First-principles data

compound	system	theory	remark	lg(A/s⁻¹) for the forward reaction of the adsorbed reactant, T = 250 °C	decadic logarithm of the rate coefficient in s⁻¹ for reaction out of the adsorbed state at 250 °C
bare Ru(0001) slab	reaction [C2H3N3]* + Ru(tmm)(CO)3 → [C2H3N3]Ru(tmm)(CO)2* + CO (Ru(tmm)(CO)3 = tricarbonyl(trimethylenemethane)ruthenium) at a full inhibitor layer of 1,2,4-triazole (bound by triazole → C2H3N3*; 3.8 per nm²), less one molecule per cell,, 1.57 nm² surface unit cell, gas-phase pressure of 10 Pa	transition-state theory on r²SCAN+rVV10	not checked against measurements; from a constrained structure, not a true saddle; the rate leaves out the wait in a deeper state, so may be far too fast; the top may be a constrained point on the way into the layer; with estimated vibrations	12.8	12.1
amorphous Si3N4 with 4.3×10¹⁴ cm⁻² NH2 and 4.3×10¹⁴ cm⁻² NH	reaction [C2H3O2]* + Ru(acac)3 → acac* + [C2H3O2]Ru(acac)2 (Ru(acac)3 = tris(acetylacetonato)ruthenium) at a full inhibitor layer of acetic acid (bound by AcOH + NH2* → C2H3O2* + NH3; 4.3 per nm²), less one molecule per cell,, 1.16 nm² surface unit cell, gas-phase pressure of 10 Pa	transition-state theory on r²SCAN+rVV10	not checked against measurements; its edge-sharing tetrahedra may be unusually reactive; one patch of a glass that a learned potential made; the slab has a lower form; with estimated vibrations	11.6	-21.9